Calculated properties

amorphous SiO2 with a surface OH density of 4.1 nm⁻², Cl atom (in Cl4Si2; bonded to Si; one of 4 alike) of the adsorbed product of the step O-H* + O-Si(SiCl3)Cl2* → (O)2Si(SiCl3)Cl* + HCl (earlier: Si2Cl6 binds at O-H and loses Cl as HCl; SiCl3 = trichlorosilyl), at a coverage of 0.69/nm² / r2SCAN on r2SCAN+rVV10 geometries (remark: one small patch, and a learned potential made the glass; the surface is metastable, as it has a lower form; the product may have lower forms) / Bader charge of Cl (ground state): -0.73 e / Bader charge of Cl (with the core hole, counting its charge): 0.03 e / adsorbate's gain of Bader electrons with the core hole (which overstates the charge transfer): 0.08 / range of the initial-state Cl 2p3/2 shifts over the like atoms (highest less lowest): 0.18 eV